Computed values

C (carbon) in Fd-3m, Ni in an interstitial position, in the growth that favours it most, with chemical potentials relative to the elements of 0 eV for Ni
functional: r2SCAN with HSE06 band edges
remark: a lower state may be missing; not checked against measurements
formation energy with Fermi level at valence band top (charge +1): 13.60 eV
formation energy with Fermi level at valence band top (charge 0): 14.36 eV

ordered Hf0.5Zr0.5O2 in P2_1, P substitutional on Hf, an ordered alloy, in the growth that favours it most, with chemical potentials relative to the elements of 0 eV for P and -4.33 eV for Hf
functional: r2SCAN with HSE06 band edges
remark: not checked against measurements
formation energy with Fermi level at valence band top (charge +1): -0.29 eV
formation energy with Fermi level at valence band top (charge 0): 3.29 eV
formation energy with Fermi level at valence band top (charge -1): 6.26 eV
formation energy with Fermi level in mid gap: 2.56 eV

2H-tungsten disulfide, Sc substitutional on W, in the growth that favours it most, with chemical potentials relative to the elements of -5.54 eV for Sc and -2.74 eV for W
functional: r2SCAN+rVV10 with HSE06 band edges
remark: not checked against measurements
formation energy with Fermi level at valence band top (charge 0): 2.71 eV
formation energy with Fermi level at valence band top (charge -1): 2.83 eV
formation energy with Fermi level at valence band top (charge -2): 3.83 eV
formation energy with Fermi level in mid gap: 2.04 eV

wurtzite aluminum nitride, P substitutional on N, in the growth that favours it most, with chemical potentials relative to the elements of 0 eV for P and -1.76 eV for N
functional: r2SCAN with HSE06 band edges
remark: an unsure finite-size correction; not checked against measurements
formation energy with Fermi level at valence band top (charge +6): -0.19 eV
formation energy with Fermi level at valence band top (charge +3): 0.70 eV

HfO2 in Pca21, Cd on Hf's site, in the growth that favours it most, with chemical potentials relative to the elements of -1.42 eV for Cd and -9.15 eV for Hf
functional: r2SCAN with HSE06 band edges
remark: not checked against measurements
formation energy with Fermi level at valence band top (charge 0): 3.69 eV
formation energy with Fermi level at valence band top (charge -2): 5.73 eV
formation energy with Fermi level in mid gap: -0.35 eV

anatase titanium dioxide, C substitutional on O, in the growth that favours it most, with chemical potentials relative to the elements of 0 eV for C and -3.96 eV for O
functional: r2SCAN with HSE06 band edges
remark: not checked against measurements
formation energy with Fermi level at valence band top (charge +4): -9.03 eV
formation energy with Fermi level at valence band top (charge +3): -5.74 eV
formation energy with Fermi level at valence band top (charge +2): -2.40 eV
formation energy with Fermi level at valence band top (charge +1): 0.57 eV
formation energy with Fermi level at valence band top (charge 0): 3.59 eV
formation energy with Fermi level at valence band top (charge -1): 6.56 eV

c-boron phosphide, C substitutional on B, in the growth that favours it most, with chemical potentials relative to the elements of 0 eV for C and -0.96 eV for B
functional: r2SCAN with HSE06 band edges
remark: not checked against measurements
formation energy with Fermi level at valence band top (charge +1): 0.32 eV
formation energy with Fermi level at valence band top (charge 0): 2.21 eV
formation energy with Fermi level in mid gap: 1.30 eV

ferroelectric LiTaO3 in R3c, Na on Ta's site, in the growth that favours it most, with chemical potentials relative to the elements of -2.69 eV for Na and -8.51 eV for Ta
functional: r2SCAN with HSE06 band edges
remark: not checked against measurements
formation energy with Fermi level at valence band top (charge -4): 14.03 eV
formation energy with Fermi level in mid gap: 3.16 eV

4H-SiC in P63mc, interstitial B, in the growth that favours it most, with chemical potentials relative to the elements of -0.03 eV for B
functional: r2SCAN with HSE06 band edges
remark: a lower state may be missing; not checked against measurements
formation energy with Fermi level at valence band top (charge +2): 2.29 eV
formation energy with Fermi level at valence band top (charge +1): 3.85 eV
formation energy with Fermi level at valence band top (charge 0): 6.75 eV
formation energy with Fermi level at valence band top (charge -1): 9.15 eV
formation energy with Fermi level in mid gap: 5.42 eV

diamond-cubic Ge in Fd-3m, interstitial P, in the growth that favours it most, with chemical potentials relative to the elements of -0.05 eV for P
functional: r2SCAN with HSE06 band edges
remark: an unsure finite-size correction; a lower state may be missing; the defect may not keep this charge in a larger cell; not checked against measurements
formation energy with Fermi level at valence band top (charge -2): 5.48 eV

wurtzite cadmium selenide, Hf substitutional on Cd, in the growth that favours it most, with chemical potentials relative to the elements of -1.73 eV for Hf and 0 eV for Cd
functional: r2SCAN+rVV10 with HSE06 band edges + a hydrogenic model with r2SCAN's band mass
remark: not checked against measurements
formation energy with Fermi level at valence band top (charge +1): 0.29 eV
formation energy with Fermi level at valence band top (charge 0): 1.86 eV

ZnInGaO4 (indium gallium zinc oxide) in R3m, P substitutional on In, in the growth that favours it most, with chemical potentials relative to the elements of -1.35 eV for P and -0.02 eV for In
functional: r2SCAN with HSE06 band edges + a hydrogenic model with r2SCAN's band mass
remark: not checked against measurements
formation energy with Fermi level at valence band top (charge +1): 0.99 eV
formation energy with Fermi level at valence band top (charge 0): 3.99 eV

rhombohedral molybdenum disulphide, Ta substitutional on Mo, in the growth that favours it most, with chemical potentials relative to the elements of -3.19 eV for Ta and -2.54 eV for Mo
functional: r2SCAN+rVV10 with HSE06 band edges + a hydrogenic model with r2SCAN's band mass
remark: not checked against measurements
formation energy with Fermi level at valence band top (charge 0): 0.12 eV

alpha-Si3N4 in P31c, Er on Si's site, on the 6c site with 4 N neighbours at a mean 1.74 Å, in the growth that favours it most, with chemical potentials relative to the elements of -3.09 eV for Er and -1.6 eV for Si
functional: r2SCAN with HSE06 band edges
remark: not converged with the cell's size; the defect may not keep this charge in a larger cell; the guest's 4f shell is frozen; not checked against measurements
formation energy with Fermi level at valence band top (charge +2): 3.40 eV

ScAl7N8 in Cm, Co on Al's site, an ordered alloy, on the 2a site with 4 N neighbours at a mean 1.91 Å, in the growth that favours it most, with chemical potentials relative to the elements of 0 eV for Co and -2.23 eV for Al
functional: r2SCAN with HSE06 band edges
remark: the host itself is unstable; the chemical potentials are unsure; the defect may not keep this charge in a larger cell; an unsure finite-size correction; not checked against measurements
formation energy with Fermi level at valence band top (charge +4): 1.30 eV
formation energy with Fermi level at valence band top (charge +3): 0.56 eV

α-quartz silica in P3_221, Cu substitutional on Si, in the growth that favours it most, with chemical potentials relative to the elements of -0.47 eV for Cu and -6.86 eV for Si
functional: r2SCAN with HSE06 band edges
remark: not checked against measurements
formation energy with Fermi level at valence band top (charge +1): 3.51 eV
formation energy with Fermi level at valence band top (charge 0): 4.33 eV
formation energy with Fermi level at valence band top (charge -1): 6.83 eV
formation energy with Fermi level in mid gap: 2.94 eV

MgO in Fm-3m, B on O's site, in the growth that favours it most, with chemical potentials relative to the elements of -0.27 eV for B and -5.95 eV for O
functional: r2SCAN with HSE06 band edges
remark: an unsure finite-size correction; not checked against measurements
formation energy with Fermi level at valence band top (charge +5): -7.43 eV
formation energy with Fermi level at valence band top (charge +4): -6.29 eV
formation energy with Fermi level at valence band top (charge +3): -4.66 eV
formation energy with Fermi level at valence band top (charge -3): 23.38 eV
formation energy with Fermi level in mid gap: 5.15 eV

wurtzite GaN in P63mc, interstitial C, in the growth that favours it most, with chemical potentials relative to the elements of 0 eV for C
functional: r2SCAN with HSE06 band edges
remark: a lower state may be missing; not checked against measurements
formation energy with Fermi level at valence band top (charge +2): 2.01 eV
formation energy with Fermi level at valence band top (charge +1): 3.48 eV
formation energy with Fermi level at valence band top (charge 0): 5.79 eV
formation energy with Fermi level at valence band top (charge -1): 8.79 eV
formation energy with Fermi level in mid gap: 5.08 eV

wurtzite zinc oxide, Cu substitutional on Zn, in the growth that favours it most, with chemical potentials relative to the elements of -0.47 eV for Cu and -2.18 eV for Zn
functional: r2SCAN with HSE06 band edges
remark: not checked against measurements
formation energy with Fermi level at valence band top (charge +1): -0.09 eV
formation energy with Fermi level at valence band top (charge 0): 0.86 eV
formation energy with Fermi level at valence band top (charge -1): 3.39 eV
formation energy with Fermi level in mid gap: 0.86 eV

ordered Mg0.75Cd0.25Te in P-43m, Mn substitutional on Cd, an ordered alloy, in the growth that favours it most, with chemical potentials relative to the elements of -0.23 eV for Mn and 0 eV for Cd
functional: r2SCAN+rVV10 with HSE06 band edges
remark: not checked against measurements
formation energy with Fermi level at valence band top (charge 0): 0.11 eV
formation energy with Fermi level in mid gap: 0.11 eV

silicon-I, F in an interstitial position, in the growth that favours it most, with chemical potentials relative to the elements of -4.24 eV for F
functional: r2SCAN with HSE06 band edges
remark: a lower state may be missing; not checked against measurements
formation energy with Fermi level at valence band top (charge +1): 1.84 eV
formation energy with Fermi level at valence band top (charge -1): 3.42 eV
formation energy with Fermi level in mid gap: 2.41 eV

ordered In0.125Al0.875N in Cm, Mg substitutional on In, an ordered alloy, with chemical potentials relative to the elements of -1.4 eV for Mg and 0 eV for In
functional: r2SCAN with HSE06 band edges + a polaron self-interaction correction
remark: not checked against measurements
formation energy with Fermi level at valence band top (charge 0): 1.23 eV

B3 aluminum arsenide, Na substitutional on Al, in the growth that favours it most, with chemical potentials relative to the elements of -0.92 eV for Na and -1.14 eV for Al
functional: r2SCAN with HSE06 band edges + a polaron self-interaction correction
remark: not checked against measurements
formation energy with Fermi level at valence band top (charge -1): 3.30 eV
formation energy with Fermi level in mid gap: 2.26 eV

cubic perovskite STO, W in an interstitial position, in the growth that favours it most, with chemical potentials relative to the elements of 0 eV for W
functional: r2SCAN with HSE06 band edges
remark: a lower state may be missing; not checked against measurements
formation energy with Fermi level at valence band top (charge +5): -7.04 eV
formation energy with Fermi level at valence band top (charge +4): -4.33 eV
formation energy with Fermi level at valence band top (charge +3): -1.41 eV
formation energy with Fermi level at valence band top (charge +1): 4.31 eV
formation energy with Fermi level at valence band top (charge 0): 7.36 eV